* ordered LaAl₁.₅In₀.₅ (Pmm2, #25): DFT-PBEsol lattice constant a 3.823 Å, lattice constant b 4.692 Å, lattice constant c 8.145 Å
* HfO₂ (hafnium oxide) (P4₂/nmc, #137): DFT-PBE lattice constant a 3.589 Å, lattice constant c 5.229 Å, density 10.38 g/cm³, mean distance to the nearest neighbour 2.064 Å, mean distance from Hf to its 4 nearest neighbours 2.064 Å; vs expt.: HfO2 (phase not stated): density = 10.108 g/cm³ (X-ray diffraction)